Calculated properties

We ran LDA on tetragonal B2PN (P-4m2) (remark: doubtful: it includes the strain energy of another functional's geometry) and found that its energy of mixing from BN and BP in the F-43m structure is 539.4 meV/atom.

We ran PBEsol on cubic B4PN3 (P-43m) (remark: doubtful: it includes the strain energy of another functional's geometry) and found that its energy of mixing from BN and BP in the F-43m structure is 487.0 meV/atom.